Simulation summary

SevenNet-l3i5 (machine-learned potential) predicts that Al3NP2 in #119 has a bulk modulus K of 92 GPa.

Measurements on PbTe (Fm-3m) find a bulk modulus of 41.3 GPa (cubic, from elastic constants). r2SCAN+rVV10 predicts that rock-salt PbTe has a bulk modulus K of 45 GPa.